First-principles data

Within r2SCAN+rVV10, a bilayer of α-In2Se3-type In2S3 (fourfold side down) on α-In2Se3-type In2S3 (fourfold side up) in AcBbA CbBaC stacking (anion positions in capital letters, lowest atomic plane first) (remark: not checked against measurements; a layer's own planes slip at some shifts, so it may keep its form only by symmetry) is found to have an energy relative to AcBbA BaAcB stacking of 5.28 meV per unit cell, an interlayer separation measured between the facing planes of atoms of 3.009 angstrom, an interlayer shear mode of rigid layers of 14.7 cm⁻¹ and a layer-breathing mode (LBM) frequency for rigid layers of 24.3 cm⁻¹. a bilayer of α-In2Se3-type Ga2S3 (fourfold side down) on α-In2Se3-type Ga2S3 (fourfold side up) midway between AcBbA BaAcB and AcBbA CbBaC stacking (anion positions in capital letters, lowest atomic plane first) was studied in HSE06-D3(BJ) on r2SCAN+rVV10 geometries (remark: not checked against measurements; sensitive to the layer spacing, which this method didn't relax), where its energy relative to AcBbA BaAcB stacking equals 18.45 meV per unit cell. a bilayer of α-In2Se3-type Ga2Se3 (fourfold side down) on α-In2Se3-type Ga2Se3 (fourfold side up) midway between AcBbA BaAcB and AcBbA CbBaC stacking (anion positions in capital letters, lowest atomic plane first) was studied in r2SCAN+rVV10 (remark: not checked against measurements), where its energy relative to AcBbA BaAcB stacking equals 14.56 meV per unit cell and its interlayer separation measured between the facing planes of atoms equals 3.425 angstrom. Within r2SCAN+rVV10, a bilayer of α-In2Se3 (fourfold side down) on α-In2Se3 (fourfold side up) with its upper layer shifted 5/6 of the cell's long diagonal from AcBbA AcCbA stacking (sites lettered from the bottom, anions in capitals, AcBbA BaAcB is at 1/3) (remark: not checked against measurements) is found to have an energy relative to AcBbA BaAcB stacking of 52.43 meV per unit cell and an interlayer separation measured between the facing planes of atoms of 3.462 angstrom.